Calculated properties

- Ti-Au-Al compound Ti4Au3Al2 (C2/m): r2SCAN meta-GGA bulk modulus B 128 GPa
- Ca(NH3)(H5BN)2 (P21/c): r2SCAN+rVV10 bulk modulus B 16 GPa
- Mn-Ga compound Mn3Ga4 (C2/m): r2SCAN meta-GGA bulk modulus B 80 GPa
- CuMg2GaSe4 (I-42m): r2SCAN meta-GGA bulk modulus B 58 GPa
- Mg-Pd-Cu compound MgPd6Cu (P4/mmm): r2SCAN meta-GGA bulk modulus B 160 GPa
- V6AlP (vanadium aluminum phosphide) (Pm-3): r2SCAN meta-GGA bulk modulus B 193 GPa
- RbUTaS6 (rubidium uranium tantalum sulfide) (P312): r2SCAN+rVV10 bulk modulus B 24 GPa
- Y-Ta-Pt-Ga compound Y2TaPt4Ga3 (P-4m2): r2SCAN meta-GGA bulk modulus B 151 GPa
- Ba-Ir-Pt compound Ba6IrPt (R-3): r2SCAN meta-GGA bulk modulus B 15 GPa
- C12H16CoN6O2S2 (P-1): r2SCAN+rVV10 bulk modulus B 14 GPa
- La5In2Te2 (lanthanum indium telluride) (Cmce): r2SCAN+rVV10 bulk modulus B 49 GPa
- GaTe (gallium monotelluride) (C2/m): r2SCAN+rVV10 bulk modulus B 19 GPa
- Hf-Ti-Ni-Al compound HfTiNi4Al2 (P4/mmm): r2SCAN meta-GGA bulk modulus B 177 GPa
- GaLa3OS5 (Pnma): r2SCAN meta-GGA bulk modulus B 76 GPa
- La-Ag-Bi compound La2AgBi (P4/mmm): r2SCAN+rVV10 bulk modulus B 57 GPa
- ErTaO4 (erbium orthotantalate) (C2/c): r2SCAN meta-GGA bulk modulus B 173 GPa
- YScS2 (yttrium scandium sulfide) (R-3m): r2SCAN meta-GGA bulk modulus B 102 GPa
- NaNdS2 (sodium neodymium sulfide) (R-3m): r2SCAN meta-GGA bulk modulus B 45 GPa
- D019 Co3Mo (P63/mmc): r2SCAN meta-GGA bulk modulus B 231 GPa
- Ni9Ga2Ge (nickel gallium germanide) (P4/mmm): r2SCAN meta-GGA bulk modulus B 207 GPa
- GeO3Sn (R-3): r2SCAN+rVV10 bulk modulus B 48 GPa
- NdRh2P2 (neodymium rhodium phosphide) (P4/nmm): r2SCAN meta-GGA bulk modulus B 169 GPa
- Ba-Ag-In-Sn compound BaAgIn2Sn (I4mm): r2SCAN meta-GGA bulk modulus B 46 GPa
- CaMg2Al2N4 (calcium magnesium aluminum nitride) (Cm): r2SCAN meta-GGA bulk modulus B 139 GPa